{"compound": "periclase (MgO)", "system": "Cu_i, in the q = +1 charge state", "method": "DFT (PBEsol)", "remark": "rough, as an atom is too loosely held to be harmonic", "stretching force constant between Cu and O (the 4 nearest O) [eV/Å²]": 7.8, "stretching force constant between Cu and Mg (the 4 nearest Mg) [eV/Å²]": 9.3}